According to r2SCAN, CaLa<sub>2</sub>Sb<sub>2</sub> (I4/mmm) has a V/N of 34 A^3/atom.
According to r2SCAN, Pd3Tl2SeS (R3m) has a theoretical band-gap energy of 0.0 eV.
According to a fit to the RPA's screening (on r2SCAN's bands), Na<sub>3</sub>TlAg<sub>2</sub>O<sub>6</sub> (C2/m) has a screening wave vector of 1.31 Å⁻¹.
According to a search for hops corrected in HSE06 (with a learned potential, which alone relaxed some or all structures), GdTaO4 (P2/c) has a HSE06 hydrogen interstitial migration energy for three-dimensional diffusion of 1.026 eV.